Simulation summary

Compound & Space group & System & Theory & Result \\
\hline
wurtzite AlN & - & Zn_i diffusion, 2+ charge state & r2SCAN & migration barrier (within the (0 0 1) plane) 0.79 eV; upper bound on the migration barrier (in all three dimensions) 1.51 eV \\
arsenopyrite-type RuSbS & - & antimony vacancy (V_Sb) & r2SCAN with HSE06 band edges & transition level above valence band (0/-1) 0.55 eV; transition level below conduction band (0/-1) 0.99 eV; transition level above valence band (-1/-2) 1.07 eV; transition level below conduction band (-1/-2) 0.47 eV \\
Gd0.625Ca0.375TiO3 & Pnma & random alloy & HSE06 & theoretical band gap 0.9 eV \\
Ge7Si25 & P1, #1 & silicon vacancy (V_Si), 1a position with (x, y, z) = (0.87, 0.88, 0.13) & HSE06 & transition level above valence band (0/-1) 0.62 eV; transition level below conduction band (0/-1) 0.45 eV; transition level above valence band (-1/-2) 0.86 eV; transition level below conduction band (-1/-2) 0.20 eV \\
3R-WSe2 & - & arsenic incorporated on the selenium sublattice (As_Se), 3a position with (x, y, z) = (0, 0, 0.25) & HSE06 & transition level above valence band (0/-1) 0.09 eV; transition level below conduction band (0/-1) 1.45 eV \\
(010) LaY5Sb6 surface & C2/m, #12 & Y2Sb2 termination above LaYSb2 & r2SCAN+rVV10 & tensile surface stress averaged over directions 1.0 N/m \\
příbramite (CuSbSe2) & Pnma, #62 & native selenium interstitial (Se_i) & r2SCAN+rVV10 with HSE06 band edges & zero phonon line (electron capture at charge +1) 0.82 eV; relaxation energy (electron capture at charge +1) 0.12 eV; mean phonon energy (electron capture at charge +1) 20 meV; lower bound on the Huang Rhys factor (electron capture at charge +1) 6.3; classical barrier to nonradiative capture (electron capture at charge +1) 0.99 eV; emission peak if radiative (electron capture at charge +1) 0.70 eV \\
B2 CoGa & Pm-3m & (111) surface, ending in half a plane of Co over Ga & r2SCAN & tensile surface stress averaged over directions 3.0 N/m \\
Ba3Sc4O9 & R-3m, #166 & scandium-on-barium antisite (Sc_Ba), 6c lattice site at (0, 0, 0.42) in reduced coordinates & r2SCAN with HSE06 band edges & transition level above valence band (+1/0) 4.00 eV; transition level below conduction band (+1/0) 0.96 eV; transition level above valence band (0/-1) 4.58 eV; transition level below conduction band (0/-1) 0.37 eV \\
(100) Ta surface & Im-3m, #229 & Ta termination above Ta & r2SCAN & outer atoms move out from slab middle (Ta) -0.18 Å \\
(011) C3H9AsN6O4 surface & P-1, #2 & H termination above H2O2, from the bulk band edges & HSE06 & ionization potential 6.9 eV \\
(100) KClO3 surface & Pnma, #62 & 2 O termination above K & r2SCAN & outer atoms move out from slab middle (O) 0.02 Å \\